Calculated properties

Task: estimate the r²SCAN+SOC result for ZnV$_4$C$_2$S (P$\bar{6}$m2).
Answer: formation enthalpy -0.67 eV per atom

Q: What does PBEsol give for Al$_2$NiAgTi$_2$ (P$\bar{6}$m2)?
A: The formation enthalpy is -0.33 eV per atom.

Task: estimate the r2SCAN result for As2OSeS (P1).
Answer: formation enthalpy -0.49 eV per atom

Q: What does HSE06 give for SnPd$_2$Cu (Fm$\bar{3}$m)?
A: The formation enthalpy is -0.57 eV per atom.

Q: What does LDA give for In$_4$NSb$_2$As (Pm) (remark: doubtful: it includes the strain energy of another functional's geometry)?
A: The formation enthalpy is 0.01 eV per atom.

Task: estimate the PET-OMat-S (machine-learned potential) result for Zn$_2$CuTi$_3$ (P4mm).
Answer: formation enthalpy -0.16 eV per atom

Task: estimate the PET-OMAD-S (machine-learned potential) result for Ta$_2$ZrHfSi$_2$ (I4mm).
Answer: formation enthalpy -0.74 eV per atom

Task: estimate the rVV10 result for AgK$_2$Cs$_3$Sb$_2$ (R$\bar{3}$m).
Answer: formation enthalpy -0.48 eV per atom